Computed values

BEEF-vdW gives a neutral Sc vacancy (next to 4 Pt and 12 Zn) in Sc3Pt2Zn9 (space group C2/m) (28-atom cell) a mean density of states in a window of roughly ±0.4 eV centred on EF of 0.514 states/eV per atom.